Computed values

Ge dangling bond with two Ge and one O back bonds near the Ge(001)/GeO₂ interface, 0.9 Å into the Ge from interface 1, total charge 0, reaction: Ge-H + HF → Ge-F + H2 by HSE (remark: one path at one site in one model; not checked against measurements) → relative energy of the initial configuration (zero: neutral passivated defect alone + gaseous HF) 0.03 eV, energy of the transition state with respect to a lone neutral passivated site and a free HF molecule 1.77 eV, product-state energy referenced to the isolated neutral passivated defect and gaseous HF 0.08 eV, reaction energy for infinitely separated reactants and products -0.15 eV
a Si dangling bond (backed by two O and one Si) near the interface of SiO2 on Si0.75Ge0.25(110) strained to Si, 1.4 Å into the amorphous SiO2 from interface 1, total charge 0, reaction: Si-H + HF → Si-F + H2 by HSE (remark: one path at one site in one model; not checked against measurements) → relative energy of the initial configuration (zero: neutral passivated defect alone + gaseous HF) -0.21 eV, energy of the transition state with respect to a lone neutral passivated site and a free HF molecule 1.34 eV, reaction energy for infinitely separated reactants and products -1.31 eV